We ran r²SCAN+rVV10 on Ir3Pt2P2 (C2/c, no. 15) and found that its volumetric mass density is 16.84 g cm⁻³, its energy above the lowest-energy combination of other phases is 253 meV atom⁻¹, its cohesion energy is 6.18 eV/atom and its electronic density of states at the Fermi level N(E_F) is 0.42 per eV per atom.

When Hf2Co3Al (P-3m1, no. 164) is calculated with r²SCAN, the volumetric mass density is 10.80 g cm⁻³, the energy above the lowest-energy combination of other phases is 19 meV atom⁻¹, the cohesion energy is 5.57 eV/atom and the electronic density of states at the Fermi level N(E_F) is 0.29 per eV per atom.

We ran GGA-PBEsol on Cr2GeC MAX phase and found that its volumetric mass density is 7.22 g cm⁻³, its energy above the lowest-energy combination of other phases is -4 meV atom⁻¹ and its electronic density of states at the Fermi level N(E_F) is 0.75 per eV per atom. When it is measured, the density is 6.88 g/cm³.

When La2SnO4 (P2_1/c, no. 14) is calculated with r²SCAN+rVV10, the volumetric mass density is 6.20 g cm⁻³, the energy above the lowest-energy combination of other phases is 23 meV atom⁻¹ and the cohesion energy is 6.44 eV/atom.

When Be15SiB2C6 (Pmmn, no. 59) is calculated with r²SCAN, the volumetric mass density is 2.47 g cm⁻³, the energy above the lowest-energy combination of other phases is 37 meV atom⁻¹ and the cohesion energy is 5.18 eV/atom.

We ran r²SCAN+rVV10 on Bi2Sn2Te5 (P-3m1, no. 164) and found that its volumetric mass density is 7.11 g cm⁻³, its energy above the lowest-energy combination of other phases is 3 meV atom⁻¹ and its cohesion energy is 3.00 eV/atom.

When CaMgFe2O5 (Cmcm) is calculated with r²SCAN+U, the volumetric mass density is 4.50 g cm⁻³ and the energy above the lowest-energy combination of other phases is 22 meV atom⁻¹.

When MnFeO2(OH) (P-1) is calculated with r²SCAN+U+rVV10, the volumetric mass density is 4.65 g cm⁻³ and the energy above the lowest-energy combination of other phases is 95 meV atom⁻¹.

When HfSnSe3 (R3m, no. 160) is calculated with rev-vdW-DF2, the volumetric mass density is 6.64 g cm⁻³ and the energy above the lowest-energy combination of other phases is 52 meV atom⁻¹.

We ran r²SCAN on Zn3AsON3 (Cm, no. 8) and found that its volumetric mass density is 5.89 g cm⁻³, its energy above the lowest-energy combination of other phases is 23 meV atom⁻¹ and its cohesion energy is 3.52 eV/atom.

We ran r²SCAN on Nb3Mn2Pd (I4_1/amd, no. 141) and found that its volumetric mass density is 8.38 g cm⁻³, its energy above the lowest-energy combination of other phases is 163 meV atom⁻¹, its cohesion energy is 5.00 eV/atom and its electronic density of states at the Fermi level N(E_F) is 0.79 per eV per atom.

When Na8LiV4Mn3H24 (Pm-3m, no. 221) is calculated with r²SCAN+rVV10, the volumetric mass density is 2.39 g cm⁻³, the energy above the lowest-energy combination of other phases is 28 meV atom⁻¹, the cohesion energy is 2.65 eV/atom and the electronic density of states at the Fermi level N(E_F) is 0.06 per eV per atom.

When CoTa2S6 (P2_1/m, no. 11) is calculated with r²SCAN+rVV10, the volumetric mass density is 6.05 g cm⁻³, the energy above the lowest-energy combination of other phases is 16 meV atom⁻¹, the cohesion energy is 5.42 eV/atom and the electronic density of states at the Fermi level N(E_F) is 0.32 per eV per atom.

We ran r²SCAN+rVV10 on Ga(CO3)F (Pnma, no. 62) and found that its volumetric mass density is 3.77 g cm⁻³, its energy above the lowest-energy combination of other phases is -11 meV atom⁻¹ and its cohesion energy is 5.32 eV/atom.

We ran r²SCAN+rVV10 on Be4As2S (P-4m2, no. 115) and found that its volumetric mass density is 3.54 g cm⁻³, its energy above the lowest-energy combination of other phases is 35 meV atom⁻¹ and its cohesion energy is 3.99 eV/atom.

When CrTh2N4 (I4/mmm) is calculated with r²SCAN, the volumetric mass density is 10.41 g cm⁻³, the energy above the lowest-energy combination of other phases is 14 meV atom⁻¹, the cohesion energy is 6.45 eV/atom and the electronic density of states at the Fermi level N(E_F) is 0.15 per eV per atom.

We ran r²SCAN on Be2C (Fm-3m) and found that its volumetric mass density is 2.46 g cm⁻³, its energy above the lowest-energy combination of other phases is -273 meV atom⁻¹ and its cohesion energy is 5.35 eV/atom. In the lab, it shows a density of 2.44 g/cm³ (ceramic, true specific gravity) and a cohesive energy of 5.12 eV per atom (cubic, atomization energy from thermochemical data at 298 K).

When LiZn2ScS4 (P3m1, no. 156) is calculated with r²SCAN+rVV10, the volumetric mass density is 3.46 g cm⁻³, the energy above the lowest-energy combination of other phases is 28 meV atom⁻¹ and the cohesion energy is 4.17 eV/atom.

We ran r²SCAN+rVV10 on Hf2PNSe (R-3m, no. 166) and found that its volumetric mass density is 8.80 g cm⁻³, its energy above the lowest-energy combination of other phases is 46 meV atom⁻¹, its cohesion energy is 6.49 eV/atom and its electronic density of states at the Fermi level N(E_F) is 0.09 per eV per atom.

When Ca5Fe6O14 (Cm, no. 8) is calculated with r²SCAN, the volumetric mass density is 3.67 g cm⁻³, the energy above the lowest-energy combination of other phases is 38 meV atom⁻¹ and the cohesion energy is 5.44 eV/atom.

When FePtSi2 (Pmc21) is calculated with r²SCAN, the volumetric mass density is 9.57 g cm⁻³, the cohesion energy is 5.37 eV/atom and the electronic density of states at the Fermi level N(E_F) is 0.445 per eV per atom.

We ran r²SCAN on Ba2PtSiO6 (C2/c, no. 15) and found that its volumetric mass density is 6.14 g cm⁻³, its energy above the lowest-energy combination of other phases is 159 meV atom⁻¹ and its cohesion energy is 5.48 eV/atom.

We ran r²SCAN+rVV10 on Ni2Sb2Se5 (P2/m, no. 10) and found that its volumetric mass density is 6.33 g cm⁻³, its energy above the lowest-energy combination of other phases is 129 meV atom⁻¹, its cohesion energy is 3.42 eV/atom and its electronic density of states at the Fermi level N(E_F) is 0.16 per eV per atom.

When Mg4HgO5 (R-3m) is calculated with r²SCAN+rVV10, the volumetric mass density is 5.91 g cm⁻³, the energy above the lowest-energy combination of other phases is 22 meV atom⁻¹ and the cohesion energy is 4.71 eV/atom.

We ran r²SCAN on Zn2MoO5 (C2/m, no. 12) and found that its volumetric mass density is 4.61 g cm⁻³, its energy above the lowest-energy combination of other phases is 38 meV atom⁻¹ and its cohesion energy is 4.71 eV/atom.

We ran r²SCAN on Ti3MoN5 (P-1, no. 2) and found that its volumetric mass density is 5.86 g cm⁻³, its cohesion energy is 6.29 eV/atom and its electronic density of states at the Fermi level N(E_F) is 0.18 per eV per atom.

When Ca2Cu3O5 (Cmmm, no. 65) is calculated with r²SCAN+U, the volumetric mass density is 4.94 g cm⁻³ and the energy above the lowest-energy combination of other phases is 29 meV atom⁻¹.

When CuSiO3 (P2_1/m, no. 11) is calculated with r²SCAN+U, the volumetric mass density is 4.05 g cm⁻³.

When ScNi2Si3 (I4/mmm, no. 139) is calculated with r²SCAN, the volumetric mass density is 4.87 g cm⁻³, the energy above the lowest-energy combination of other phases is 12 meV atom⁻¹, the cohesion energy is 5.23 eV/atom and the electronic density of states at the Fermi level N(E_F) is 0.37 per eV per atom.

When Ga3MoO6 (Cm, no. 8) is calculated with r²SCAN+U, the volumetric mass density is 5.92 g cm⁻³ and the energy above the lowest-energy combination of other phases is 10 meV atom⁻¹.

We ran r²SCAN+rVV10 on Ac3BiTe3 (R3c, no. 161) and found that its volumetric mass density is 8.39 g cm⁻³, its energy above the lowest-energy combination of other phases is -24 meV atom⁻¹ and its cohesion energy is 4.83 eV/atom.

When TcMn2B (I-4, no. 82) is calculated with r²SCAN, the volumetric mass density is 8.16 g cm⁻³, the energy above the lowest-energy combination of other phases is 55 meV atom⁻¹, the cohesion energy is 4.94 eV/atom and the electronic density of states at the Fermi level N(E_F) is 0.57 per eV per atom.